Simulation summary

Within r²SCAN, Cu1 Hf2 O5 in P1, No. 1 is found to have a density of 9.35 g/cm³, an energy above competing phases of 60 meV/atom and a cohesive energy of 6.84 eV/atom. Within r²SCAN, ZnFe3N4 in P-43m is found to have a density of 5.48 g/cm³, an energy above competing phases of 68 meV/atom, a cohesive energy of 4.38 eV/atom and a states at Fermi level of 0.34 per eV per atom.